First-principles data

Ir(CH3CH(CH2)CH3)(CO)3* on Al–Ir-terminated IrAl(110)
functional: rev-vdW-DF2
net Bader charge on the adsorbate: -0.86 e
work function change on adsorption (one adsorbate per 1.79 nm²): -0.05 eV
highest harmonic wavenumber of the adsorbate: 3000 cm-1

SiH4 adsorbed on the W(110) surface
functional: r²SCAN+rVV10//rev-vdW-DF2
remark: the same calculation in rev-vdW-DF2 missed its lab check on binding energies
harmonic free energy of adsorption at 10 Pa (200 °C): -2.05 eV
harmonic free energy of adsorption at 10 Pa (300 °C): -1.81 eV
harmonic free energy of adsorption at 10 Pa (400 °C): -1.57 eV

In/V co-substituted anatase TiO2 with 1 In and 1 V on the Ti sublattice per 8 f.u., lowest arrangement found, stress-free
functional: LDA
remark: the same calculation in r2SCAN+rVV10 missed its lab check; these methods wrongly put other TiO2 phases below rutile
energy relative to the rutile phase: 6.2 meV per formula unit

Cu2O(100) with 5.6 bridging OH per nm² (a model of copper's native oxide), reaction [C2H5O]* + MoCl5 → Cl* + [C2H5O]MoCl4 at a full inhibitor layer of ethanol (bound by EtOH + OH* → C2H5O* + H2O; 5.6 per nm²), less one molecule per cell,, 1.43 nm² cell, gas at 10 Pa
functional: transition-state theory on optB88-vdW//r²SCAN+rVV10
remark: not checked against measurements; from a constrained structure, not a true saddle; in the adsorbed product the ligand only bridges to the surface; other bonds change too; with estimated vibrations
log10 of the net rate per site in s⁻¹, ignoring competing reactions (250 °C): 4.1
log10 of the net rate per site in s⁻¹, ignoring competing reactions (400 °C): 4.1
log10 of the net rate per site in s⁻¹, ignoring competing reactions (550 °C): 3.8